DFT results

We ran HSE06 on a dangling bond on a Si atom with two Si-Ge bonds and one Si-O bond near the interface of a HfO2/SiO2 gate stack on Si0.75Ge0.25(001) pseudomorphically strained to Si (0.4 Å into the Si0.75Ge0.25 from interface 4, the lower (001) face of Si0.75Ge0.25 against SiO2, total charge 0, reaction: among the atoms of Si-H + HCl, a step that breaks Si-H, O-H and Hf-Cl and forms Si-Cl and H-H) (remark: one path at one site in one model; a more direct path may be much lower; not checked against measurements) and found that its energy of the transition state relative to the neutral passivated site alone and HCl in the gas is 0.88 eV.